Computed values

r²SCAN with a full core hole predicts that an O atom (neighbours Ga at 1.81 Å (which has 4 O), Ga at 1.87 Å (4 O), In at 2.23 Å (6 O)) in amorphous InGaZnO4 of low density (5.24 g/cm³) (defect-free, quenched sample 3, 1 eV broadening, energy scale calibrated to ZnO's measured peak) (remark: such values missed their lab check; a learned potential made the glass) has an O K-edge XANES onset energy at σ = 0.25 Mb of 532.32 eV, an O K-edge absorption centroid position in the 528–548 eV window of 538.52 eV, a position of the 1st of 2 absorption peaks at the O K edge of 536.4 eV and an E_peak (O K-edge XAS, 2nd of 2 peaks) of 546.3 eV.